Crystal & Space group & Case & Theory & DOS within ~0.4 eV of E$_{F}$ [states/eV per atom] & DOS spin polarization near E$_{F}$ [%] & net spin magnetic moment per cell [μ_B] & Maximum local spin moment [μ_B] \\
\hline
D03 Fe3Ga & Fm-3m & Sc substituting for Ga, 25% Sc & HSE06 & 0.426 & -41.08 & 31.54 & 2.985 \\